Calculated properties

compound & symmetry & method & result \\
\hline
Ru2CoNiSi8 & R3m & DFT-PBE & density of states within about 0.4 eV of the Fermi energy 0.362 states/eV per atom \\
In2GaAlAs4 & Cm, No. 8 & DFT (r2SCAN) & formation enthalpy -0.46 eV atom⁻¹ \\